Computed values

compound & space group & functional & imaginary part of the interband dielectric function at 0.5 eV & imaginary part of the interband dielectric function at 0.75 eV & imaginary part of the interband dielectric function at 1 eV & imaginary part of the interband dielectric function at 1.25 eV & imaginary part of the interband dielectric function at 1.5 eV & imaginary part of the interband dielectric function at 2 eV \\
\hline
Cu5GaAl2 & I4/mmm & r2SCAN & 52 & 40 & 20 & 14 & 15 & 21 \\